Calculated properties

When a freestanding TiO₂ thin film with (100) surfaces and 10 cation layers derived from the orthorhombic α-PbO₂-type structure (Pbcn) (Miller indices referred to a 4.5 × 5.5 × 4.9 Å cell, clean surface) is calculated with r2SCAN on r2SCAN+rVV10 geometries (remark: not checked against measurements), the surface energy (mean of both faces) is 1.48 J/m² and the absolute electrostatic potential energy difference between the vacuum regions on either side of the slab is 0.00 eV.